First-principles data

antiferrodistortive strontium titanium trioxide, missing oxygen atom adjacent to a missing titanium atom, charge -1, spin 1/2, on the O site with 4 Sr and 2 Ti at a mean 2.49 Å, about C1 symmetry, nucleus: Sr with 11 O at 2.49 to 2.92 Å, 2.49 Å from the atom with the most spin by PBEsol on HSE06 geometries (remark: this charge is never the stable one; some of the distortion may be the host's own; the isotropic part lacks core polarization) => isotropic HFC of ⁸⁷Sr 2.66 MHz, ⁸⁷Sr anisotropic hyperfine coupling b (A∥ = a + 2b) -0.25 MHz